{"compound": "free-standing (111) slab of polar orthorhombic (Pca21) ZrO2 with 2 cation layers", "system": "polar c axis, 4 O replaced by 2 F apiece on each surface per 46 Å² cell, faces labeled by the as-cut polarization", "method": "r2SCAN+rVV10", "remark": "not checked against measurements; the film left that phase as it relaxed, and what it became depends on the search; the phase may yet survive in DFT", "half the slab's total excess 2D stress along the 7.17 Å lattice vector (tensile positive) [N/m]": 0.24, "half the slab's total excess 2D stress perpendicular to the 7.17 Å lattice vector (tensile positive) [N/m]": 0.31, "magnitude of the excess stress σ_xy per face (x along the 7.17 Å cell edge) [N/m]": 0.56}